Simulation summary

rev-vdW-DF2 run on adsorbed CH3CHNCH3 on Al-terminated RuAl(100) (remark: this method missed its lab check) finished: adsorption energy, with more negative values meaning stronger binding = -1.43 eV, E_form (ref. CH4(g), NH3(g), H2(g)) = 2.03 eV
rev-vdW-DF2//r2SCAN+rVV10 run on HCOOH on α-cristobalite SiO2 (101) with 4.9 CH3 groups bonded to Si per square nanometre, molecular adsorption, coverage 0.61 nm⁻² (remark: not checked against measurements) finished: Ead (negative values indicate attraction to the surface) = -0.44 eV